First-principles data

Formula, System, Theory, Remark, "Binding energy of F relative to interstitial F at 6.3 Å into the amorphous InGaZnO4, positive for bound, E_F at the a-InGaZnO4 VBM [eV]", "Energy to release F to an interstitial site 6.3 Å into amorphous InGaZnO4, Fermi level at mid-gap of amorphous InGaZnO4 [eV]", "F dissociation energy to interstitial F 6.3 Å into a-InGaZnO4, E_F at the CBM of a-InGaZnO4 [eV]"
W on Ga's site with added F near the interface of amorphous Al2O3 on amorphous InGaZnO4, 2.4 Å into the amorphous InGaZnO4 from interface 1, HSE06 hybrid DFT, one site in one model; includes a wider rearrangement of the stack; not checked against measurements, -1.06, 1.56, 1.70